Crystal	Space group	Functional	Remark	Magnetic moment [μB/atom]
Ni₃Sn	No. 139	r²SCAN	-	0.0
NaCdAs	No. 62	r2SCAN+rVV10	-	0.0
WSe₂	No. 157	r2SCAN+rVV10	-	0.0
CoPd2Au4Zn5	P4/mmm	r²SCAN	-	0.0
Gd₂IrO₅	No. 130	r²SCAN	the magnetic order is undecided	0.0
Ni₃Pd₁₁Sb₂	No. 59	r²SCAN	the magnetic order is undecided	0.2
β-LiGaO₂	-	r²SCAN	-	0.0
KDy2AlO5	I4/mcm	r²SCAN	4f moments left out	0.0